{"formula": "YPt2Zn", "sg": "I4/mmm", "xc": "PET-OMAD-S (machine-learned potential)", "elastic constant C44 [GPa]": 49.79, "Poisson's ratio (Hill average)": 0.380}
{"formula": "AgZn₂AlS₄", "sg": "I-42m", "xc": "SevenNet-l3i5+D3(BJ) (machine-learned potential)", "elastic constant C44 [GPa]": 30.97, "Poisson's ratio (Hill average)": 0.365, "longitudinal speed of sound in a polycrystal [km/s]": 5.130, "transverse speed of sound in a polycrystal [km/s]": 2.367, "elastic Debye temperature [K]": 291.6}
{"formula": "ordered Cd₀.₆Zn₀.₄Se₀.₄Te₀.₆", "sg": "R3m", "xc": "PET-OMat-S (machine-learned potential)", "elastic constant C44 [GPa]": 14.25, "Poisson's ratio (Hill average)": 0.322, "longitudinal speed of sound in a polycrystal [km/s]": 3.402, "transverse speed of sound in a polycrystal [km/s]": 1.745, "elastic Debye temperature [K]": 185.3}
{"formula": "LaSc3", "sg": "P-6m2", "xc": "SevenNet-l3i5 (machine-learned potential)", "elastic constant C44 [GPa]": 12.22, "Poisson's ratio (Hill average)": 0.336, "longitudinal speed of sound in a polycrystal [km/s]": 3.712, "transverse speed of sound in a polycrystal [km/s]": 1.845, "elastic Debye temperature [K]": 204.9}
{"formula": "AlVGe", "sg": "P4/nmm", "xc": "SevenNet-l3i5 (machine-learned potential)", "elastic constant C44 [GPa]": 31.59, "Poisson's ratio (Hill average)": 0.380, "longitudinal speed of sound in a polycrystal [km/s]": 5.975, "transverse speed of sound in a polycrystal [km/s]": 2.629, "elastic Debye temperature [K]": 354.2}
{"formula": "Mg₃N₂", "sg": "P6₃/mmc", "xc": "PET-OMAD-S (machine-learned potential)", "elastic constant C44 [GPa]": 82.95, "Poisson's ratio (Hill average)": 0.231, "longitudinal speed of sound in a polycrystal [km/s]": 8.869, "transverse speed of sound in a polycrystal [km/s]": 5.245, "elastic Debye temperature [K]": 743.5}
{"formula": "Ag₈SF₆", "sg": "R-3", "xc": "PBEsol", "elastic constant C44 [GPa]": 11.99, "Poisson's ratio (Hill average)": 0.447, "longitudinal speed of sound in a polycrystal [km/s]": 3.443, "transverse speed of sound in a polycrystal [km/s]": 1.063, "elastic Debye temperature [K]": 144.5}
{"formula": "Zr₃PdZn₂", "sg": "P4mm", "xc": "MACE-MPA-0 (machine-learned potential)", "elastic constant C44 [GPa]": 58.08, "Poisson's ratio (Hill average)": 0.365, "longitudinal speed of sound in a polycrystal [km/s]": 4.385, "transverse speed of sound in a polycrystal [km/s]": 2.022, "elastic Debye temperature [K]": 255.0}
{"formula": "CaLuNi₂As₂", "sg": "P-3m1", "xc": "PET-OMat-S (machine-learned potential)", "elastic constant C44 [GPa]": 39.35, "Poisson's ratio (Hill average)": 0.293, "longitudinal speed of sound in a polycrystal [km/s]": 4.463, "transverse speed of sound in a polycrystal [km/s]": 2.415, "elastic Debye temperature [K]": 303.2}
{"formula": "ScIn5N6", "sg": "P3m1", "xc": "PET-MAD-S 1.6 (machine-learned potential)", "elastic constant C44 [GPa]": 49.17, "Poisson's ratio (Hill average)": 0.330, "longitudinal speed of sound in a polycrystal [km/s]": 5.744, "transverse speed of sound in a polycrystal [km/s]": 2.896, "elastic Debye temperature [K]": 388.7}
{"formula": "CsRbCaF₄", "sg": "I4mm", "xc": "PET-MAD-S 1.6 (machine-learned potential)", "elastic constant C44 [GPa]": 10.52, "Poisson's ratio (Hill average)": 0.297, "longitudinal speed of sound in a polycrystal [km/s]": 3.999, "transverse speed of sound in a polycrystal [km/s]": 2.149, "elastic Debye temperature [K]": 260.8}
{"formula": "Ti2InO", "sg": "P63/mmc", "xc": "MACE-MPA-0 (machine-learned potential)", "elastic constant C44 [GPa]": 67.88, "Poisson's ratio (Hill average)": 0.319, "longitudinal speed of sound in a polycrystal [km/s]": 5.598, "transverse speed of sound in a polycrystal [km/s]": 2.888, "elastic Debye temperature [K]": 394.8}
{"formula": "ordered Cs₀.₅Rb₀.₅CdAs", "sg": "P-3m1", "xc": "PET-OMat-S+D3(BJ) (machine-learned potential)", "elastic constant C44 [GPa]": 12.51, "Poisson's ratio (Hill average)": 0.229, "longitudinal speed of sound in a polycrystal [km/s]": 3.147, "transverse speed of sound in a polycrystal [km/s]": 1.865, "elastic Debye temperature [K]": 191.0}
{"formula": "ordered Mg₀.₂₅Cd₀.₅Hg₀.₂₅Te", "sg": "P3m1", "xc": "PET-MAD-S 1.6+D3(BJ) (machine-learned potential)", "elastic constant C44 [GPa]": 10.82, "Poisson's ratio (Hill average)": 0.351, "longitudinal speed of sound in a polycrystal [km/s]": 3.137, "transverse speed of sound in a polycrystal [km/s]": 1.501, "elastic Debye temperature [K]": 154.7}
{"formula": "MgCuGa", "sg": "P-62m", "xc": "PET-OMat-S (machine-learned potential)", "elastic constant C44 [GPa]": 34.43, "Poisson's ratio (Hill average)": 0.346, "longitudinal speed of sound in a polycrystal [km/s]": 4.456, "transverse speed of sound in a polycrystal [km/s]": 2.161, "elastic Debye temperature [K]": 284.6}
{"formula": "CaMgLa₂", "sg": "Fm-3m", "xc": "PBEsol", "elastic constant C44 [GPa]": 33.34, "Drude plasma energy (mean over directions) [eV]": 3.258, "resistivity times mean free path, ρλ (mean over directions) [10⁻¹⁶ Ω m²]": 18.61, "Poisson's ratio (Hill average)": 0.265}
{"formula": "MnAlSi", "sg": "I4/mmm", "xc": "PET-OMat-S (machine-learned potential)", "elastic constant C44 [GPa]": 10.29, "Poisson's ratio (Hill average)": 0.359}
{"formula": "In₅AlSb₃As₃", "sg": "P3m1", "xc": "PET-OMat-S (machine-learned potential)", "elastic constant C44 [GPa]": 19.03, "Poisson's ratio (Hill average)": 0.292, "Vickers hardness (empirical estimate) [GPa]": 3.078, "longitudinal speed of sound in a polycrystal [km/s]": 3.668, "transverse speed of sound in a polycrystal [km/s]": 1.987, "elastic Debye temperature [K]": 208.1}
{"formula": "Ga₃B₄Sb₇", "sg": "R3m", "xc": "PET-OMat-S (machine-learned potential)", "elastic constant C44 [GPa]": 30.83, "Poisson's ratio (Hill average)": 0.268, "Vickers hardness (empirical estimate) [GPa]": 5.347, "longitudinal speed of sound in a polycrystal [km/s]": 4.424, "transverse speed of sound in a polycrystal [km/s]": 2.490, "elastic Debye temperature [K]": 290.3}
{"formula": "Cd4SnSiO8", "sg": "I-4", "xc": "MACE-MPA-0 (machine-learned potential)", "elastic constant C44 [GPa]": 23.98, "Poisson's ratio (Hill average)": 0.398}
{"formula": "V₅RuSi₂", "sg": "P-4m2", "xc": "PET-OMAD-S (machine-learned potential)", "elastic constant C44 [GPa]": 105.5, "Poisson's ratio (Hill average)": 0.259, "longitudinal speed of sound in a polycrystal [km/s]": 7.315, "transverse speed of sound in a polycrystal [km/s]": 4.171, "elastic Debye temperature [K]": 593.9}
{"formula": "TaPd2Cu", "sg": "I4/mmm", "xc": "PET-OMat-S (machine-learned potential)", "elastic constant C44 [GPa]": 104.4, "Poisson's ratio (Hill average)": 0.341}
{"formula": "Sr₆SnO₈", "sg": "Fm-3m", "xc": "PBEsol", "elastic constant C44 [GPa]": 50.02, "Poisson's ratio (Hill average)": 0.251, "longitudinal speed of sound in a polycrystal [km/s]": 5.738, "transverse speed of sound in a polycrystal [km/s]": 3.307, "elastic Debye temperature [K]": 423.8}
{"formula": "ordered Sn₀.₂₅Ge₀.₃₇₅Si₀.₃₇₅", "sg": "R3m", "xc": "SevenNet-0 (machine-learned potential)", "elastic constant C44 [GPa]": 10.83, "Poisson's ratio (Hill average)": 0.375, "Vickers hardness (empirical estimate) [GPa]": 2.199, "longitudinal speed of sound in a polycrystal [km/s]": 4.034, "transverse speed of sound in a polycrystal [km/s]": 1.803, "elastic Debye temperature [K]": 207.1}